DFT results

Compound	Space group	Functional	Remark	Result
Cd2Se2TeZn	P3m1, No. 156	Stillinger-Weber (force field)	-	volume per atom 27.9 Å³/atom
Co3Ni5	P2/m	HISS	doubtful: the cell isn't fully relaxed	calculated energy gap 0.00 eV